Formula & Case & Functional & Remark & Result \\
\hline
gas-phase oxidative addition Rh(C2H4)(acac) + CH3CH2I → Rh(C2H4)(C2H5)(acac)I & acac: acetylacetonate & ωB97X-D3(BJ) & - & q_Hirshfeld(Rh) in the first reactant 0.33 e; separation between the C and I atoms of the second reactant's reacting bond 2.13 Å; second-reactant Mayer bond order for the C–I bond that undergoes reaction 1.03; reaction-site C charge in the second reactant from Hirshfeld population analysis -0.08 e \\
lone Mo ad-atom on W(211) & - & transition-state theory on RPBE with PBEsol's prefactor & the same calculation in r2SCAN+rVV10 missed its lab check on barriers & jump rate per path in the next-easiest direction after the easiest at 25 °C 1.4e-31 s⁻¹; jump rate per path in the next-easiest direction after the easiest at 100 °C 6.8e-23 s⁻¹; jump rate per path in the next-easiest direction after the easiest at 250 °C 5.3e-13 s⁻¹; jump rate per path in the next-easiest direction after the easiest at 400 °C 1.6e-07 s⁻¹ \\